Computed values

Compound & Case & Theory & Remark & Result \\
\hline
P21/c HfO2 with 3.12% of the cations replaced by Sr and 3.12% by W & stress-free, Hf30SrWO64 SQS supercell, one configuration & r²SCAN+rVV10 & not checked against measurements & calculated band gap E_g (counting any defect levels) 2.66 eV \\
superlattice of alternating (100) layers of anatase TiO2 and ZrO2 & 3/1 superlattice, fully relaxed, space group P21/m, axes of the ideal anatase cell & r²SCAN+rVV10 & this method missed its lab check & a-axis soft-mode frequency 120 1/cm; wavenumber of the soft transverse optical phonon polarised along b 41 1/cm; polar soft-mode frequency ω_SM along c 120 1/cm; soft-mode fraction of the ionic dielectric constant along a 0.32; b-axis soft-mode contribution normalized to the b-axis ionic dielectric constant 0.16; c-axis soft-mode contribution normalized to the c-axis ionic dielectric constant 0.13 \\
reaction SiCH2CHCH2* → CH2CHCH2* + Si* on Ni/Si-terminated NiSi(010) (axes b < a < c) & - & optB88-vdW//rev-vdW-DF2 & not checked against measurements & reaction energy for separately adsorbed reactants and products -0.03 eV \\
NbBr5 adsorbed on the Si-terminated (10-12) face of NbSi2 after preadsorption of 3.3 N(CH3)2 species per nm² & 1.53 nm² surface supercell & rev-vdW-DF2 & this method missed its lab check on clean surfaces; the layer rearranges into a higher form than its reference, and a lower one may exist; it may split as it lands; an adsorbed state may be short-lived; the search may have missed a lower arrangement of the layer & weakening of adsorption relative to the clean surface (positive if weaker) 1.39 eV \\
Mg diffusion along the coincidence interface of Cu(111) with bcc Ta(110) & matched at 14:10 surface cells, rotated by 10.2°, Ta strained by 3.1% and -2.7% & RPBE & the same calculation in r2SCAN missed its lab check; an idealized interface & ΔE_seg (reference: most stable solute site in bulk Cu, negative = segregation favored) -0.16 eV \\
reaction Rh(MeCp)(chd)* + O* → Rh(cyclo[C(CH2)CHCHCHCH])(chd)* + OH* on Rh(100) & chd: 1,3-cyclohexadiene & r²SCAN+rVV10//rev-vdW-DF2 & this method puts whole depositions too far uphill; an adsorbed state has a lower form, perhaps behind a barrier; an adsorbate's ring lies on the surface, and has nearly left its metal & reaction energy for separately adsorbed reactants and products -3.45 eV \\
In2O3 in the amorphous phase & In atom (bonded to 6 O at 2.13 to 2.23 Å) (the higher in coupling of 2 such), pristine structure from quench run 6 & DFT (r2SCAN) & such values missed their lab check, which had only other elements; a learned potential made the glass & ¹¹⁵In NQCC (C_Q) 152 MHz; EFG asymmetry parameter η 0.79 \\
cleavage of AlH2* into AlH* and H* on the Al/Cu-terminated (101) surface of θ-phase CuAl2 & - & harmonic transition-state theory on rev-vdW-DF2 & this method missed its lab check on barriers & base-10 logarithm of the forward reaction rate constant in s⁻¹ at 200 °C 10.1; base-10 logarithm of the forward reaction rate constant in s⁻¹ at 300 °C 10.7; base-10 logarithm of the forward reaction rate constant in s⁻¹ at 400 °C 11.1; 300 °C reverse rate constant per site at unit coverages, log10(k/s⁻¹) 9.5 \\